DFT results

Task: estimate the PBEsol on rescaled r²SCAN geometries result for a freestanding 1.13-nm-thick (11-20)-oriented thin film of MoP in P-6m2, no. 187 (7 atomic layers, with 5.6 N atoms/nm² adsorbed in an ordered layer on the top face) (remark: not checked against measurements).
Answer: energy of adsorption per nitrogen atom from 1/2 N<sub>2</sub>, negative when bound, neglecting zero-point vibrations -0.67 eV

Task: estimate the PBEsol on rescaled r²SCAN geometries result for a freestanding 1.07-nm-thick (100)-oriented thin film of Cu in Fm-3m, no. 225 (6 atomic layers, with 7.8 N atoms/nm² adsorbed in an ordered layer on the top face) (remark: not checked against measurements).
Answer: energy of adsorption per nitrogen atom from 1/2 N<sub>2</sub>, negative when bound, neglecting zero-point vibrations 0.00 eV